DFT results

With hybrid DFT (HSE06), we obtain for Zr on Sc's site next to a vacancy of Sc in cubic Sc2O3 (Ia-3) (in its lowest form at each charge) (remark: not checked against measurements) a change in formation energy at a hydrostatic volume change of -1.5% (charge -2, Fermi level at the valence band top) of 153 meV, a change in formation energy at a hydrostatic volume change of +1.5% (charge -2, Fermi level at the valence band top) of -162 meV, a change in formation energy at -2% biaxial strain in the (001) plane in the most favourable orientation (charge -2, Fermi level at the valence band top) of 30 meV, a change in formation energy at +2% biaxial strain in the (001) plane in the most favourable orientation (charge -2, Fermi level at the valence band top) of -478 meV, a change in formation energy at -1% strain under uniaxial stress along [110] in the most favourable orientation (charge -2, Fermi level at the valence band top) of -30 meV and a change in formation energy at +1% strain under uniaxial stress along [110] in the most favourable orientation (charge -2, Fermi level at the valence band top) of -120 meV.